DFT results

hexagonal CrSi₂, silicon-site vanadium, 1 out of 18
functional: r2SCAN
energy of substitution: 1.08 eV

Br1 Cd1 F2 Tl1 in P4mm
functional: r2SCAN+rVV10
remark: doubtful
electron band mass: 0.75 m₀

Ag1 Cs1 S3 Te1 in P2₁/c
functional: HSE06
theoretical energy gap: 2.60 eV
measured: Ag1 Cs1 S3 Te1 (β-KAgTeS3 type): band gap = 2.4 eV

MgCu2GeO4 in I-4
functional: PBEsol
ΔEf: -1.37 eV atom⁻¹

Zr3NbAl12 in P4mm
functional: PBEsol
electronic density of states near the Fermi level (within about 0.4 eV): 0.300 states/eV per atom

O6 P2 Pb1 in P2₁/c, neutral vacant phosphorus site (site 1 of 4), 72-atom supercell
functional: r2SCAN+rVV10
net spin magnetic moment per cell: 1 Bohr magnetons
highest spin moment of any atom: 0.385 Bohr magnetons

In5 N1 P2 Sb2 in R3m, (11-20) facet, 6.3 Å thin film
functional: HSE06
remark: doubtful: the cells may differ in a second way, such as a distortion that only some of them made, so their differences needn't come from the stated change
theoretical energy gap: 1.07 eV

Ba1 S3 in Aea2, (100) facet, 10.3 Å thin film
functional: r2SCAN
ionization potential: 4.45 eV